First-principles data

Task: estimate the ωB97M-V//ωB97X-D3(BJ) result for the gas-phase fragmentation [Co(SiCl₃)(CO)₃]⁺ → [Co(CO)₃]⁺ + SiCl₃ (remark: not checked against measurements; the double hybrid and the other functionals disagree).
Answer: dissociation energy at 0 K 1.79 eV

Q: What does ωB97M-V//ωB97X-D3(BJ) give for the O⁻ + WH dissociation channel of isolated W(O)H⁻ (remark: not checked against measurements)?
A: The dissociation energy at 0 K is 7.12 eV.

Task: estimate the ωB97M-V//ωB97X-D3(BJ) result for the gas-phase dissociation Mg(NH2)2⁺ → Mg(NH2) + NH2⁺ (remark: not checked against measurements).
Answer: dissociation energy at 0 K 6.23 eV

Q: What does ωB97M-V//ωB97X-D3(BJ) give for the gas-phase dissociation Si(NEt2)(OMe)2⁺ → Si(OMe)2 + NEt2⁺ (rearranged) (remark: not checked against measurements)?
A: The dissociation energy at 0 K is 1.43 eV.

Task: estimate the ωB97M-V//ωB97X-D3(BJ) result for elimination of neutral H₂O from gaseous Mo(CO)₅(OH₂)⁻ (a loosely bound anionic complex) to form Mo(CO)₅⁻ (remark: not checked against measurements).
Answer: dissociation energy at 0 K 0.28 eV

Q: What does ωB97M-V//ωB97X-D3(BJ) give for the gas-phase dissociation InCl3(AsH3)⁺ (in loosely held pieces) → InCl2(AsH3)⁺ + Cl (remark: not checked against measurements; DFT may falsely share the charge between the ion's pieces)?
A: The dissociation energy at 0 K is 1.40 eV.

Task: estimate the ωB97M-V//ωB97X-D3(BJ) result for Cl atom loss from gas-phase HfCl₃I⁻ to give HfCl₂I⁻ (remark: not checked against measurements).
Answer: dissociation energy at 0 K 5.17 eV

Q: What does ωB97M-V//ωB97X-D3(BJ) give for the gas-phase dissociation Al(iPr)Cl2⁺ → Al(iPr)Cl⁺ + Cl (remark: not checked against measurements)?
A: The dissociation energy at 0 K is 2.78 eV.

Q: What does ωB97M-V//ωB97X-D3(BJ) give for the gas-phase dissociation ZrF4(OH2)⁻ (in loosely held pieces) → ZrF3(OH2) + F⁻ (remark: not checked against measurements)?
A: The dissociation energy at 0 K is 3.71 eV.

Task: estimate the ωB97M-V//ωB97X-D3(BJ) result for the gas-phase dissociation C2HF3⁺ → CHF=CF + F⁺ (parent molecule: trifluoroethylene) (remark: not checked against measurements).
Answer: dissociation energy at 0 K 13.15 eV

Q: What does ωB97M-V//ωB97X-D3(BJ) give for Cl atom loss from gas-phase AlCl₂(OSiH₃)⁻ to give AlCl(OSiH₃)⁻ (remark: not checked against measurements)?
A: The dissociation energy at 0 K is 3.85 eV.

Task: estimate the ωB97M-V//ωB97X-D3(BJ) result for the gas-phase dissociation MoCpBr2⁺ → MoCpBr + Br⁺ (remark: not checked against measurements).
Answer: dissociation energy at 0 K 7.66 eV

Task: estimate the ωB97M-V//ωB97X-D3(BJ) result for the gas-phase reaction HfCl₃(OSiH₃)⁻ → HfCl₃ + SiH₃O⁻ (remark: not checked against measurements).
Answer: dissociation energy at 0 K 3.78 eV

Q: What does ωB97M-V//ωB97X-D3(BJ) give for the dissociation of gas-phase Hf(GeH₃)Cl₃⁺ into Hf(GeH₃)Cl₂⁺ and Cl (remark: not checked against measurements)?
A: The dissociation energy at 0 K is 3.81 eV.

Q: What does ωB97M-V//ωB97X-D3(BJ) give for SnCl₂(AsH₃)⁺ → AsH₃⁺ + SnCl₂ (gas phase) (remark: not checked against measurements)?
A: The dissociation energy at 0 K is 1.27 eV.

Q: What does ωB97M-V//ωB97X-D3(BJ) give for the unimolecular decomposition C₂F₃⁻ → CF + CF₂⁻ in vacuum (parent molecule: trifluorovinyl radical) (remark: not checked against measurements)?
A: The dissociation energy at 0 K is 4.94 eV.

Q: What does ωB97M-V//ωB97X-D3(BJ) give for the gas-phase fragmentation [Fe(CO)₄]⁺ → [Fe(CO)₃]⁺ + CO (remark: not checked against measurements; unsure, as CCSD(T) disagrees; a ground state's spin is unsure)?
A: The dissociation energy at 0 K is 0.93 eV.

Task: estimate the ωB97M-V//ωB97X-D3(BJ) result for the gas-phase dissociation InMe3(CO)⁺ → InMe2(CO)⁺ + CH3 (remark: not checked against measurements).
Answer: dissociation energy at 0 K 0.46 eV

Task: estimate the ωB97M-V//ωB97X-D3(BJ) result for the gas-phase dissociation NiH(dmap)⁺ → Ni(dmap)⁺ + H (dmap: 1-dimethylamino-2-propoxo) (remark: not checked against measurements).
Answer: dissociation energy at 0 K 1.24 eV

Task: estimate the ωB97M-V//ωB97X-D3(BJ) result for the gas-phase dissociation GaH2(NEt2)⁻ → GaH2⁻ + NEt2 (remark: not checked against measurements; the ion is at best metastable).
Answer: dissociation energy at 0 K 2.12 eV

Q: What does ωB97M-V//ωB97X-D3(BJ) give for the gas-phase dissociation Ru(allyl)(CO)⁻ → Ru(CO) + allyl⁻ (remark: not checked against measurements; unsure, as CCSD(T) disagrees; a ground state's spin is unsure)?
A: The dissociation energy at 0 K is 3.19 eV.

Q: What does ωB97M-V//ωB97X-D3(BJ) give for the gas-phase dissociation AlBr3(py)⁺ → AlBr3 + pyridine⁺ (py: pyridine) (remark: not checked against measurements)?
A: The dissociation energy at 0 K is 1.80 eV.

Q: What does ωB97M-V//ωB97X-D3(BJ) give for the gas-phase dissociation BiMe2⁻ → BiMe⁻ + CH3 (remark: not checked against measurements)?
A: The dissociation energy at 0 K is 1.64 eV.

Q: What does ωB97M-V//ωB97X-D3(BJ) give for Cl atom loss from gas-phase ZnCl(NC₄H₈)⁻ to give Zn(NC₄H₈)⁻ (ligand: pyrrolidino) (remark: not checked against measurements)?
A: The dissociation energy at 0 K is 3.77 eV.

Task: estimate the ωB97M-V//ωB97X-D3(BJ) result for the gas-phase dissociation ZnMe(hmds)⁺ → Zn(hmds) + CH3⁺ (hmds: bis(trimethylsilyl)amido) (remark: not checked against measurements).
Answer: dissociation energy at 0 K 5.11 eV

Task: estimate the ωB97M-V//ωB97X-D3(BJ) result for the gas-phase dissociation Sn(OMe)3⁻ → Sn(OMe)2 + OCH3⁻ (remark: not checked against measurements).
Answer: dissociation energy at 0 K 2.80 eV

Task: estimate the ωB97M-V//ωB97X-D3(BJ) result for the gas-phase dissociation BCl3(NCMe)⁺ → BCl2(NCMe) + Cl⁺ (NCMe: acetonitrile) (remark: not checked against measurements).
Answer: dissociation energy at 0 K 7.11 eV

Task: estimate the ωB97M-V//ωB97X-D3(BJ) result for the gas-phase dissociation TaHCl4⁺ → TaHCl3⁺ + Cl (remark: not checked against measurements).
Answer: dissociation energy at 0 K 1.63 eV

Task: estimate the ωB97M-V//ωB97X-D3(BJ) result for the I⁻ + SI dissociation channel of isolated SI₂⁻ (remark: not checked against measurements).
Answer: dissociation energy at 0 K 0.78 eV

Task: estimate the ωB97M-V//ωB97X-D3(BJ) result for the gas-phase dissociation (CH2SiH3)2⁺ → SiH3CH2CH2SiH2⁺ + H (parent molecule: 1,4-disilabutane) (remark: not checked against measurements).
Answer: dissociation energy at 0 K 0.98 eV

Q: What does ωB97M-V//ωB97X-D3(BJ) give for loss of Cl⁺ from gas-phase TaF₃Cl⁺ leaving neutral TaF₃ (remark: not checked against measurements)?
A: The dissociation energy at 0 K is 9.52 eV.

Q: What does ωB97M-V//ωB97X-D3(BJ) give for the gas-phase dissociation tBuCl⁺ → CH3CClCH3⁺ + CH3 (parent molecule: tert-butyl chloride) (remark: not checked against measurements; the ion is at best metastable)?
A: The dissociation energy at 0 K is 0.49 eV.